DFT results

gaseous Ni(acac), name: (acetylacetonato)nickel
functional: binary-encounter-Bethe (BEB) theory on Hartree-Fock orbitals with an ωB97M-V threshold
remark: not checked against measurements; Hartree-Fock's electronic state may differ from DFT's
peak total electron-impact ionisation cross-section: 15.4 Å²
peak position of the electron-impact ionization cross section: 88 eV

gaseous BH(NMe3), name: hydrido(trimethylamine)boron
functional: binary-encounter-Bethe (BEB) theory on Hartree-Fock orbitals with an ωB97M-V threshold
remark: not checked against measurements; a ground state's spin is unsure
peak total electron-impact ionisation cross-section: 13.7 Å²
peak position of the electron-impact ionization cross section: 68 eV

gaseous SnHEt, name: ethylhydridotin
functional: binary-encounter-Bethe (BEB) theory on Hartree-Fock orbitals with an ωB97M-V threshold
remark: not checked against measurements
peak total electron-impact ionisation cross-section: 10.8 Å²
peak position of the electron-impact ionization cross section: 60 eV

gaseous AsO, name: arsenic monoxide
functional: binary-encounter-Bethe (BEB) theory on Hartree-Fock orbitals with an ωB97M-V threshold
remark: not checked against measurements
peak total electron-impact ionisation cross-section: 4.80 Å²
peak position of the electron-impact ionization cross section: 72 eV

gaseous TiCl3(acac), name: (acetylacetonato)trichlorotitanium
functional: binary-encounter-Bethe (BEB) theory on Hartree-Fock orbitals with an ωB97M-V threshold
remark: not checked against measurements; Hartree-Fock's electronic state may differ from DFT's
peak total electron-impact ionisation cross-section: 24.8 Å²
peak position of the electron-impact ionization cross section: 79 eV

gaseous Ti(NH2)3(NMe2), name: triamido(dimethylamido)titanium
functional: binary-encounter-Bethe (BEB) theory on Hartree-Fock orbitals with an ωB97M-V threshold
remark: not checked against measurements; Hartree-Fock's electronic state may differ from DFT's
peak total electron-impact ionisation cross-section: 19.2 Å²
peak position of the electron-impact ionization cross section: 78 eV

gaseous In(O2CH)3, name: tris(formato)indium
functional: binary-encounter-Bethe (BEB) theory on Hartree-Fock orbitals with an ωB97M-V threshold
remark: not checked against measurements
peak total electron-impact ionisation cross-section: 16.6 Å²
peak position of the electron-impact ionization cross section: 100 eV

gaseous TiF2(NMe2), name: (dimethylamido)difluorotitanium
functional: binary-encounter-Bethe (BEB) theory on Hartree-Fock orbitals with an ωB97M-V threshold
remark: not checked against measurements; Hartree-Fock's electronic state may differ from DFT's
peak total electron-impact ionisation cross-section: 12.1 Å²
peak position of the electron-impact ionization cross section: 92 eV

gaseous CN, name: cyano radical
functional: binary-encounter-Bethe (BEB) theory on Hartree-Fock orbitals with an ωB97M-V threshold
peak total electron-impact ionisation cross-section: 3.00 Å²

gaseous TaEt, name: ethyltantalum
functional: binary-encounter-Bethe (BEB) theory on Hartree-Fock orbitals with an ωB97M-V threshold
remark: not checked against measurements; Hartree-Fock's electronic state may differ from DFT's
peak total electron-impact ionisation cross-section: 11.8 Å²
peak position of the electron-impact ionization cross section: 62 eV

gaseous Ga(SH), name: (sulfanyl)gallium
functional: binary-encounter-Bethe (BEB) theory on Hartree-Fock orbitals with an ωB97M-V threshold
remark: not checked against measurements
peak total electron-impact ionisation cross-section: 7.69 Å²
peak position of the electron-impact ionization cross section: 59 eV

gaseous RuF3(NH2), name: amidotrifluororuthenium
functional: binary-encounter-Bethe (BEB) theory on Hartree-Fock orbitals with an ωB97M-V threshold
remark: not checked against measurements; its ionization threshold is unsure; Hartree-Fock's electronic state may differ from DFT's; a ground state's spin is unsure
peak total electron-impact ionisation cross-section: 9.11 Å²
peak position of the electron-impact ionization cross section: 110 eV